MACE-MPA-0+D3(BJ) (machine-learned potential) run on BeCuP (F-43m, #216) (remark: without LO-TO splitting) finished: highest zone-center phonon = 375 cm⁻¹
DFT-PBEsol run on Co5Al4Si (P4/mmm, #123) (remark: without LO-TO splitting) finished: highest zone-center phonon = 413 cm⁻¹
BEEF-vdW run on Si6CSn2Ge3 (C2, #5) (remark: without LO-TO splitting) finished: highest zone-center phonon = 618 cm⁻¹
DFT-PBEsol run on Ba3SrTaNbO9 (P3m1, #156) (remark: without LO-TO splitting) finished: highest zone-center phonon = 825 cm⁻¹